Calculated properties

Compound; Space group; System; Functional; Remark; Work function [eV]
YbRu2Si2; I4/mmm; (100) surface, 8.3 Å film; DFT-LDA; -; 4.53
(010) La₃PtCu surface; C2/m, No. 12; 6.1 Å thick film; HSE06 hybrid DFT; -; 2.84
(110) Hf₅Rh₄Cu surface; P4/mmm, No. 123; 4.6 Å thick film; optB88-vdW; -; 4.26
(010) WTi₃O₈ surface; Immm, No. 71; 9.8 Å thick film; HSE12s; doubtful: this k-mesh is coarse for a metal; 5.46
(101) Rh₅Zn surface; P4/mmm, No. 123; 5.2 Å thick film; HSE12s; -; 4.70
MgZrSn; -; (001) slab, with a thickness of about 8 Å, orientation given in the ordered crystal's own axes; HSE06 hybrid DFT; -; 4.30
(001) Ni₂AuCu₈ surface; C2/m, No. 12; 16.5 Å thick film; r²SCAN+rVV10; -; 4.49
(110) NbRhCuIn surface; F-43m, No. 216; 11.1 Å thick film; HISS; -; 4.39
(0001) Nb₃C₂ surface; R-3c, No. 167; 12.5 Å thick film; r²SCAN+SOC; -; 4.71
IrB; -; (100) slab, roughly 8 Å in thickness, outermost Ir sites occupied by Co; r2SCAN meta-GGA; doubtful; 4.86
BaCaGe; Pnma; (100) surface, 12.7 Å film; DFT (PBEsol); doubtful; 3.60
(100) Co₂NiAgAl₄ surface; Cmmm, No. 65; 9.1 Å thick film; r2SCAN meta-GGA; -; 3.98
CuAl5; P4/mmm; (101) surface, 5.4 Å film; vdW-DF3-opt2; -; 4.35
Hf3Au5; P4/mmm; (110) surface, 9.9 Å film; DFT (PBEsol); -; 4.49
(010) CrIrNi surface; P2₁/m, No. 11; 4.2 Å thick film; DFT (PBEsol); -; 5.17
W2RuNi; -; (100) film, about 8 Å thick ({110} on the underlying tetragonal axes); r2SCAN meta-GGA; -; 4.63